Calculated properties

orthorhombic Hf3NbO8 (Amm2), +1.5% (001) biaxial strain by WC -> average volume per atom 11.0 Å³ per atom
Sr2PdZnSi6 (Cm), at 20 GPa by PBE -> average volume per atom 16.0 Å³ per atom
orthorhombic BaCa2P2 (Cmc2_1) by PBEsol -> average volume per atom 28.4 Å³ per atom
rhombohedral AlInO3 (R-3) by PBEsol -> average volume per atom 10.6 Å³ per atom
cubic BInK2O4 (F-43m) by r2SCAN -> average volume per atom 15.9 Å³ per atom
orthorhombic AlAsGaP (Pmm2), +2.4% (010) biaxial strain by GFN1-xTB (tight binding) -> average volume per atom 22.9 Å³ per atom
tetragonal O6PbSrZr2 (I-42m) by SevenNet-l3i5 (machine-learned potential) -> average volume per atom 14.5 Å³ per atom
Ta12Pt2AgAl (P2/m) by PBE -> average volume per atom 17.6 Å³ per atom